Ti₅C₂N₃ (I4/mmm) (biaxially strained by -0.5% in the (110) plane) was studied in PBE, where its density of states within about 0.2 eV of the Fermi level equals 0.332 states/eV per atom, its energy relative to the unstrained cell equals 0.917 meV/atom and its mean in-plane stress, positive in tension equals -3.204 GPa.